Simulation summary

Zr-substituted brookite TiO<sub>2</sub> (1 Zr replacing Ti per 16 formula units), stress-free; DFT-PBEsol (remark: the same calculation in r2SCAN+rVV10 missed its lab check; these methods wrongly put other TiO2 phases below rutile; the brookite cell's phonons weren't tested); energy relative to the rutile phase -44.6 meV per formula unit
surface reaction Al(CH<sub>3</sub>)Br<sub>2</sub>_ads → AlBr<sub>2</sub>_ads + CH<sub>3</sub>_ads on Al<sub>3</sub>Ti(110), Al termination; rev-vdW-DF2; Al-C distance in the transition state (breaking bond) 2.66 Å; magnitude of the transition state's imaginary frequency (rigid slab) 75 cm-1; net Bader charge on the adsorbate in the transition state -1.35 e; zero-point correction to the forward barrier -0.01 eV